Calculated properties

With DFT-HSE06, we obtain for Al5 Hf3 N3 O9 in I2_13 a total magnetic moment per atom of 0.00 μB per atom.

With DFT-PBE, we obtain for Ca2 Fe1 P2 in Ibam a total magnetic moment per atom of 0.00 μB per atom.

Calculations on O5 S1 V1 in Cc with r2SCAN+U yield a total magnetic moment per atom of 0.00 μB per atom.

With DFT-r2SCAN, we obtain for O7 U3 in Immm (remark: the magnetic order is undecided) a total magnetic moment per atom of 0.40 μB per atom.